DFT results

| crystal | case | theory | remark | result |
|---|---|---|---|---|
| InGaZnO4 (amorphous, quench rate = 3 K/ps) | Zn atom (bonded to 5 O at 1.98 to 2.26 Å), quenched structure 2, no defects | HSE06 on r2SCAN geometries | such values missed their lab check; a learned potential made the glass | ⁶⁷Zn quadrupolar coupling constant C_Q 15.6 MHz |
| non-crystalline SiO2 with 4.1 surface OH groups per square nanometer | reaction O-H* + MoOF4 → O-MoF4(OH)*, surface cell area 1.45 nm², p = 10 Pa | transition-state theory on HSE06-D3(BJ)//r2SCAN+rVV10 | r2SCAN+rVV10 missed its lab check on sticking probabilities; one patch of a glass that a learned potential made; the slab has a lower form; with estimated vibrations | log10 of the rate constant from the adsorbed state in s⁻¹ at 250 °C 5.6 |